First-principles data

Task: estimate the PET-OMat-S (machine-learned potential) result for WTiO4 [Cmmm] (+2.25% shear strain between [100] and [010]) (remark: doubtful: it relaxed to a cell whose proportions differ from the given one's by over 8%).
Answer: energy relative to the unstrained cell 0.729 meV/atom and shear stress 0.894 GPa

Task: estimate the PBEsol result for In3NP2 [Pm] (-2.4% biaxial strain in the (001) plane, other dimensions held).
Answer: energy relative to the unstrained cell 15.84 meV/atom and mean in-plane stress, positive in tension -5.004 GPa

Q: What does MACE-MPA-0 (machine-learned potential) give for tetragonal KLaRu2O6 [I-42m, #121] (-1.5% biaxial strain parallel to (001))?
A: The energy relative to the unstrained cell is 3.235 meV/atom and the mean in-plane stress, positive in tension is -2.794 GPa.

Q: What does PET-OMat-S+D3(BJ) (machine-learned potential) give for CuPt-ordered InAlP2 [R3m] (+2.25% uniaxial strain along [11-20], other dimensions held)?
A: The energy relative to the unstrained cell is 4.555 meV/atom and the uniaxial stress, positive in tension is 2.806 GPa.

Task: estimate the SevenNet-0 (machine-learned potential) result for orthorhombic CuInF4 [Cmmm, #65] (sheared by +5.4% between the [010] and [100] axes).
Answer: energy relative to the unstrained cell 0.496 meV/atom and shear stress 0.296 GPa

Q: What does SevenNet-l3i5 (machine-learned potential) give for orthorhombic TiNbO4 [Pmn21, #31] (-2.4% biaxial strain parallel to (100))?
A: The energy relative to the unstrained cell is 12.70 meV/atom and the mean in-plane stress, positive in tension is -7.328 GPa.

Q: What does PBEsol give for orthorhombic Zr2SiPb [Pmn21, #31] (under uniaxial strain of -3% in the [010] direction)?
A: The energy relative to the unstrained cell is 6.366 meV/atom and the uniaxial stress, positive in tension is -3.364 GPa.

Q: What does PBEsol+U give for tetragonal LaAgTi2O6 [P4/mmm, #123] (under biaxial strain of +3.6% in the (001) plane, other dimensions fixed)?
A: The energy relative to the unstrained cell is 38.65 meV/atom and the mean in-plane stress, positive in tension is 13.22 GPa.

Q: What does MACE-MPA-0 (machine-learned potential) give for PdNi2Si3 [P4mm] (+1% uniaxial strain along [100])?
A: The energy relative to the unstrained cell is 0.215 meV/atom and the uniaxial stress, positive in tension is 0.550 GPa.

Q: What does MACE-MPA-0 (machine-learned potential) give for monoclinic MgZn5O6 [Cm, #8] (under uniaxial strain of +1.2% in the [001] direction)?
A: The energy relative to the unstrained cell is 0.569 meV/atom and the uniaxial stress, positive in tension is 1.236 GPa.

Task: estimate the r²SCAN result for orthorhombic Ti2GeSi3 [C222, #21] (under uniaxial strain of +0.75% in the [001] direction).
Answer: energy relative to the unstrained cell 0.876 meV/atom and uniaxial stress, positive in tension 2.743 GPa

Q: What does AM05 give for monoclinic ZnI2O6 [P21, #4] (+0.75% biaxial strain parallel to (001)) (remark: doubtful: it relaxed to a cell whose proportions differ from the given one's by over 8%)?
A: The energy relative to the unstrained cell is 0.419 meV/atom and the mean in-plane stress, positive in tension is 0.507 GPa.